Computed values

an optimally tuned hybrid (PBE-based, with a spin-orbit correction) gives CaHf(BO$_{3}$)$_{2}$ in R$\bar{3}$, #148 a min. direct gap minus E$_{g}$ (optimally tuned hybrid DFT) of 0.00 eV.